First-principles data

## butanal adsorbed on bare β-Mo2N(001), coverage 0.69 per nm², intact
rev-vdW-DF2 results
remark: the same calculation in r2SCAN+rVV10 missed its lab check; the surface is metastable, as it has a lower form
adsorption energy (negative if bound): -2.17 eV

## HfO2 on SiO2/Si(110), O atom (bonded to 2 Si at 1.62 Å with an angle of 126°; 2.5 Å from the defect's centre; 2.5 Å into the amorphous SiO2 from the Si/SiO2 interface at the channel's upper face) at an O vacancy (charge 0; 2.5 Å into the amorphous SiO2 from the Si/SiO2 interface at the channel's upper face) in a stack
PBEsol ΔSCF on HSE06 geometries results
remark: atoms' shifts narrowly missed their lab check; one small model of the interface
O 1s chemical shift relative to the same atom in the absence of the defect: -0.30 eV
ΔEB^initial(O 1s) vs. the same atom without the defect: -0.14 eV
final-state (screening) contribution to the O 1s binding energy shift relative to the same atom in the defect-free structure: -0.16 eV

## GaAs (F-43m), C on As's site at the Ga core of the perfect 60° dislocation, Burgers vector 1/2⟨110⟩, line along ⟨110⟩, glide plane (111), core structure: glide set, with a 5/7 ring and a single period, one defect per 16.0 Å of line
HSE06 on r2SCAN geometries results
remark: the same calculation in r2SCAN missed its lab check in Si; includes the potential of a charged line, which depends on the cell
binding energy to the dislocation (positive = attractive) at a Fermi level 0.17 eV above the VBM: 0.71 eV
binding energy to the dislocation (positive = attractive) at a Fermi level 1.08 eV above the VBM: 0.71 eV

## clean W(110), inhibitor layer of pinacolborane (bound by HBpin → BC6H12O2* + ½ H2), 1.48 nm² cell
rev-vdW-DF2//r2SCAN+rVV10 results
remark: r2SCAN+rVV10 missed its lab check on layers' densities and losses; this form may be reached only by further steps
coverage-dependent reaction energy per added molecule (0 to 0.7 molecules per nm²): -1.92 eV
coverage-dependent reaction energy per added molecule (0.7 to 1.3 molecules per nm²): -1.98 eV
coverage-dependent reaction energy per added molecule (1.3 to 2 molecules per nm²): -1.78 eV
coverage-dependent reaction energy per added molecule (2 to 2.7 molecules per nm²): -0.71 eV

## single Mo atom adsorbed on Pd(111)
RPBE results
remark: the same calculation in r2SCAN+rVV10 missed its lab check on metal adatoms; functionals disagree on its spin; the slab's magnetism may be an artefact
adatom adsorption energy, E_ads = E(slab+atom) − E(slab) − E(atom): -3.292 eV

## BaTiO3 (perovskite, 8 f.u. cell, 4 Sn in place of Ti), one quasi-random cell, stress-free, space group Cc
HSE06 on r2SCAN+rVV10 geometries results
remark: not checked against measurements
theoretical E_gap: 4.34 eV

## Ir (Fm-3m), free-standing 0.68 nm thick (110) film, 5 atomic layers
RPBE on rescaled r2SCAN geometries results
remark: functionals differ widely on its moments
maximum atomic magnetic moment: 0.12 μ_B
lowest site magnetic moment (largest moment taken as positive): 0.02 μ_B
sum of local magnetic moments per 5-atom cell: 0.42 μ_B

## gas-phase reaction Al(iBu)3 → Al(iBu)2 + iBu
a collision-limit estimate on r2SCAN-D4//PBE0-D3(BJ) results
remark: not checked against measurements
upper limit of log10 k∞ (k∞ in s⁻¹) at 200 °C: -11.9
upper limit of log10 k∞ (k∞ in s⁻¹) at 300 °C: -6.0
upper limit of log10 k∞ (k∞ in s⁻¹) at 400 °C: -1.9

## HF attack on Si(OH)3-CH2SiH3 (a cluster representing SiC or SiCO) in water leading to Si–C cleavage, no further explicit waters, etchant at 1 mol/L, associative path
ωB97M-V/C-PCM//B3LYP-D4 results
remark: this method missed its lab check
maximum Gibbs energy rise from the reactants or any minimum to a later transition state at 25 °C: 159.4 kJ/mol
log10 of the Eyring rate constant per bond (s⁻¹) at 25 °C and 1 M etchant: -15.1

## gaseous Ru(EtCp)Me⁺, cation of: (ethylcyclopentadienyl)(methyl)ruthenium
ωB97M-V//ωB97X-D3(BJ) results
2S+1 (ground state): 2

## gaseous GaH(OH)2, name: hydridodihydroxogallium
binary-encounter-Bethe (BEB) theory on Hartree-Fock orbitals with an ωB97M-V threshold results
remark: not checked against measurements
peak electron-impact total ionization cross section (TICS): 6.62 Å²
peak position of the electron-impact ionization cross section: 94 eV

## bare NiAl(110) surface, C atom (bonded to H and 2 C, and to Ni of the surface) of intact adsorbed MgCp2, coverage 1.08 per nm²
r2SCAN on r2SCAN+rVV10 geometries results
remark: partly dissociated, with a bond stretched by over 18%
initial-state Bader charge of C (no core hole): -0.13 e
Q_Bader of C (final state, incl. core-hole charge): -1.23 e
adsorbate Bader electron gain in the core-hole state (overstates charge transfer): 0.64